GGA-PBEsol run on Mo at the (11-23)[1-100] symmetric tilt grain boundary of hcp Ru, A = 0.83 nm² per solute (remark: the same calculation in r2SCAN missed its lab check) finished: segregation energy at the preferred site with respect to the substitutional position in bulk Ru (negative = exothermic) = -0.38 eV